K3Cu5Se5 [Cmcm] by r²SCAN+rVV10 → modulus of rigidity 13 GPa, Young's modulus 35 GPa
K2In2TeS3 [C2/c] by r²SCAN+rVV10 → modulus of rigidity 9 GPa, Young's modulus 25 GPa
Ba2Ga2GeP2N8 [Pmn2_1] by r²SCAN+rVV10 → modulus of rigidity 77 GPa, Young's modulus 197 GPa
Ga2GeAs2 [Imm2] by r²SCAN+rVV10 → modulus of rigidity 49 GPa, Young's modulus 119 GPa
Sc4Os3Pb [Im-3m] by PBEsol → modulus of rigidity 66 GPa, Young's modulus 173 GPa
hexagonal BaAl2O4 [P63] by r2SCAN → modulus of rigidity 42 GPa, Young's modulus 109 GPa
NbReSi [P-62m] by PBEsol → modulus of rigidity 126 GPa, Young's modulus 326 GPa
CoBO3 [P6_322] by r2SCAN → modulus of rigidity 160 GPa, Young's modulus 390 GPa
Ba2Sr2LaAl3Ta2O15 [R-3m] by r2SCAN → modulus of rigidity 113 GPa, Young's modulus 282 GPa
Pd3SnO8 [P2/m] by r2SCAN → modulus of rigidity 35 GPa, Young's modulus 89 GPa
LuZrCo4 [F-43m] by r2SCAN → modulus of rigidity 54.9 GPa, Young's modulus 146 GPa
rubidium tellurite [P-3] by r2SCAN → modulus of rigidity 11 GPa, Young's modulus 29 GPa